First-principles data

When Hf5Nb3CN7 in Pm is calculated with DFT-r2SCAN, the cell length a is 5.532 Å, the lattice parameter b is 3.180 Å and the length of lattice vector c is 10.52 Å.

We ran rVV10 on a neutral Sn-on-Nb antisite (site 2 of 2) in SnZrNb2S8 in P2/m (24-atom cell, from the pure elements) and found that its ΔEf is 2.08 eV.

We ran rev-vdW-DF2 on a sheet of In2Sb4Te9 in Cm (1 layer) (remark: doubtful) and found that its CBM depth below vacuum is 4.78 eV.

We ran SevenNet-0 (machine-learned potential) on CaPdNiAl5 in Imm2 and found that its Voigt–Reuss–Hill shear modulus is 25.64 GPa, its VRH-averaged elastic modulus E is 69.82 GPa, its Hill-averaged Poisson ratio is 0.362, its polycrystalline P-wave velocity is 5.451 km/s, its polycrystalline transverse sound velocity is 2.538 km/s and its ΘD (elastic) is 326.3 K.

We ran DFT-PBEsol on LaIr2GaGe(100) in P4/nmm (8.4 Å film) and found that its surface formation energy is 1.52 J m-2.

We ran PBEsol+SOC on MnPdP(100) in P4/nmm (3.6 Å film) and found that its maximum spin magnetic moment on a single atom is 3.521 μ_B and its largest orbital moment magnitude on any atom is 0.008 μ_B.

When ordered Hf0.5Ti0.5Ag(110) in P4mm (9.4 Å film) is calculated with DFT-HSE06 (remark: doubtful: it includes the strain energy of another functional's geometry), the surface formation energy is 1.73 J m-2.

We ran SevenNet-l3i5 (machine-learned potential) on Ca2RhF8(001) in C2/m (8.5 Å film) and found that its surface formation energy is 0.39 J m-2.

We ran DFT-r2SCAN on a neutral Nb-on-Sr antisite in Sr2TaNbO6 in P4/mmm (40-atom cell, from the pure elements) and found that its ΔEf is 5.12 eV.

We ran MS1 on blue gold (AuIn2) and found that its DOS near EF (about ±0.4 eV) is 0.304 states/eV per atom.

We ran DFT-r2SCAN on ScPt3Al2(10-10) in P63/mmc (11.1 Å film) and found that its surface formation energy is 2.02 J m-2.

When Bi6Sb4SeS in C2/m is calculated with PET-OMat-S (machine-learned potential), the average volume per atom is 30.9 A^3/atom.

We ran DFT-PBEsol on MgZr4InC2 in P-6m2 and found that its DOS near EF (about ±0.4 eV) is 0.558 states/eV per atom.

We ran DFT-r2SCAN on a neutral Al vacancy defect (Vac_Al) (site 1 of 3) in Ba2Ag3Al4Sn in P-4m2 (30-atom cell) and found that its DOS near EF (about ±0.4 eV) is 0.510 states/eV per atom.

We ran DFT-r2SCAN on BeCdGe2As4 in I-4 and found that its polycrystalline transverse sound velocity is 2.823 km/s and its ΘD (elastic) is 330.5 K.

We ran PET-MAD-S 1.6 (machine-learned potential) on ordered HfTe0.5S1.5 in P-3m1 (remark: doubtful: it includes the strain energy of another functional's geometry) and found that its E_form is -1.62 eV/atom.

When FeIr4Zn(101) in P4/mmm (10.5 Å film) is calculated with DFT-PBEsol (remark: not the ground state), the DOS near EF (about ±0.2 eV) is 1.061 states/eV per atom, the spin polarization near the Fermi level is 4.58 % and the maximum spin magnetic moment on a single atom is 2.394 μ_B.

We ran rVV10 on ordered InSe0.75S0.25 in P-6m2 and found that its calculated energy separation between the highest filled and lowest empty states is 0.039 eV.

We ran DFT-r2SCAN on Ba2AuN2(010) in C2/c (8.5 Å film) and found that its surface formation energy is 0.55 J m-2.

When Co6Al3Ga5 in Pm is calculated with DFT-PBEsol, the DOS near EF (about ±0.4 eV) is 0.723 states/eV per atom and the mixing energy relative to Co3Ga4 and Co3Al4 in the R-3m structure is -9.474 meV per atom.

We ran DFT-HSE06 on ordered Cd0.5Zn0.5Te in C2 and found that its calculated largest gap near EF is 1.775 eV and its calculated energy separation between the highest filled and lowest empty states is 1.775 eV.

When a Se-for-S substitution (Se_S) (next to 3 Hf and 3 Sc) in Sc3HfC2S2 in P3m1 (1 in 8) is calculated with DFT-PBEsol, the energy of substitution is 0.80 eV.

We ran PBEsol+D3 on BP in P42/mnm (remark: doubtful: it includes the strain energy of another functional's geometry) and found that its E_form is -0.31 eV/atom. Experimentally, BP (cubic, F-43m) has a formation enthalpy of -27.6 kcal/mol, or -0.598 eV/atom (298 K).

When In substituting for Cd (next to 2 S and 2 Se) in Cd5ZnS4Se2 in Pmm2 (1 in 20) is calculated with DFT-HSE06, the energy of substitution is 1.15 eV.